orthorhombic Al3Ru3TaTi in Pmm2, #25 by OFR2 -> calculated band-gap energy 0.00 eV
rhombohedral CNVZr in R3m, #160, +1% [0001] uniaxial strain by TPSS -> V/N 10.7 Å3/atom